DFT results

Compound, Symmetry, Case, Method, Remark, Result
amorphous In-Zn oxide (In:Zn = 2:1), -, "In atom (bonded to 5 O; 3.53 Å from the defect) at an O vacancy holding one H (charge -1; as H on metal; the missing O was bonded to 3 In and 1 Zn; nearest metals In at 1.8 Å, In at 2.3 Å, Zn at 2.7 Å, In at 3.7 Å and In at 3.8 Å)", DFT-r2SCAN, "such values missed their lab check, which had only other elements; a learned potential made the glass; it may ionize in a larger cell; metals trap two of the electrons, and in HSE06 such forms are almost never as stable as charge +1; the sign means little, as η is near 1", ¹¹⁵In quadrupole coupling C_Q (eQV_zz/h) -244 MHz; electric field gradient asymmetry parameter 0.97
Al3Ta, I4/mmm, "D0₂₂ type, tensile loading along [001] superimposed on 8 GPa hydrostatic pressure held fixed, remaining stresses relaxed, stress and strain referred to the pressurized reference state", DFT-r2SCAN, past the first instability in r2SCAN, "lowest vibrational frequency of a small supercell strained 17.5% in tension (rigid translations removed, imaginary shown as negative) -0.66 THz; lowest vibrational frequency of a small supercell strained 20% in tension (rigid translations removed, imaginary shown as negative) -1.74 THz; lowest vibrational frequency of a small supercell strained 22.5% in tension (rigid translations removed, imaginary shown as negative) -2.48 THz"
isolated Mo adatom on Mg(0001) at an A step (square microfacet), -, -, transition-state theory on PBEsol with r2SCAN+rVV10's prefactor, "the same calculation in r2SCAN+rVV10 missed its lab check on barriers; the adatom is metastable, as it's lower once it enters or rearranges the surface", jump rate per path over the step edge to the lower terrace at 25 °C 76 s⁻¹; jump rate per path over the step edge to the lower terrace at 100 °C 9300 s⁻¹; jump rate per path over the step edge to the lower terrace at 250 °C 2.2e+06 s⁻¹; jump rate per path over the step edge to the lower terrace at 400 °C 4.7e+07 s⁻¹
self-trapped holes (a peroxide at charge +2) in amorphous Ga-Zn oxide (Ga:Zn = 5:1), -, "charge +2, as a peroxide ion, with O bonded to Ga at 1.90 Å, Ga at 2.02 Å, and O bonded to Ga at 1.90 Å, Zn at 2.26 Å, Ga at 2.28 Å", DFT-r2SCAN, a learned potential made the glass; the holes would rather be in the valence band, d(O–O) 1.465 Å; largest harmonic vibrational wavenumber with only the defect atoms free to move 895 cm⁻¹; average Bader effective charge of the O in question -0.71 e
a-InGaO (In:Ga = 2:1), -, "Ga atom (bonded to 4 O; to 5 O without the defect; 3.39 Å from the defect) at an O vacancy holding one H (charge -1; as H on metal; the missing O was bonded to 1 In and 2 Ga; nearest metals In at 1.5 Å, Ga at 2.1 Å, Ga at 2.1 Å, In at 3.2 Å and Ga at 3.4 Å)", LAK on r2SCAN geometries, "such values missed their lab check; a learned potential made the glass; the structure isn't a minimum in HSE06; it may ionize in a larger cell; metals trap two of the electrons, and in HSE06 such forms are almost never as stable as charge +1", ⁷¹Ga quadrupolar coupling constant C_Q -17.7 MHz
the reaction SiCl4* → SiCl3* + Cl* on Ni-terminated δ-Ni2Si(100) (axes b < a < c) precovered with 15.3 Si per nm², -, 1.05 nm² cell, rev-vdW-DF2, this method missed its lab check on clean surfaces' barriers, activation energy from the adsorbed reactant 0.68 eV; reverse activation barrier from the separately adsorbed products 1.58 eV; energy of the activated complex relative to the reactant in the gas phase 0.21 eV
amorphous SiO2 with 1.4 free OH per nm², -, "etch step (*O)2Si(OH)2 + H2O(g) → (*O)Si(OH)3 + *OH (H2O breaking the Si-O back bond; once the site has reacted with 1 H2O), at the Si that starts bonded to O at 1.61, O at 1.63, O at 1.63 and O at 1.64 Å, whose 1.61 Å bond breaks, 1.45 nm² cell", transition-state theory on HSE06-D3(BJ)//r2SCAN+rVV10 with a ωB97M-V cluster correction, "r2SCAN+rVV10 missed its lab check on barriers; one patch of a glass that a learned potential made; one site of one small amorphous model; the surface is metastable, as it has a lower form", "log10 of the reaction rate per free site in s⁻¹ from the gas phase at 1 Torr and 250 °C -8.1; log10 of the reaction rate per free site in s⁻¹ from the gas phase at 1 Torr and 600 °C -4.2; log10 of the forward rate constant (s⁻¹) at 25 °C, starting from the adsorbed reactant -15.2; log10 of the forward rate constant (s⁻¹) at 250 °C, starting from the adsorbed reactant -3.6; log10 of the forward rate constant (s⁻¹) at 600 °C, starting from the adsorbed reactant 2.5"
"cleavage of the Si–O bond in Si(CH3)(OH)2-OSiH3, a molecular model of low-k organosilicate glass, by the F⁻ ion in water", -, "1 M etchant, 6 more waters treated explicitly, associative channel", ωB97M-V/SMD//B3LYP-D4, this method missed its lab check, "Gibbs energy of activation at 25 °C taken as the largest increase from the reactants or any preceding minimum 57.3 kJ/mol; log10 of the per-bond transition state theory rate in s⁻¹ at 25 °C in 1 M etchant 2.8; log k2 (Eyring, per bond, k2 in M⁻¹ s⁻¹, 25 °C, infinite dilution) 2.8"